Calculations on Hᵢ in zinc-blende ZnSe with HSE yield a (+1/-1) transition level above the valence band of 1.76 eV and a (+1/-1) transition level below the conduction band of 0.65 eV.
Calculations on Ta on U's site in UO2Cl2 [Pnma] (in equilibrium with the phases into which the crystal would decompose) with r2SCAN with HSE06 band edges (remark: further charges may be stable) yield a defect formation energy at mid-gap of 3.51 eV.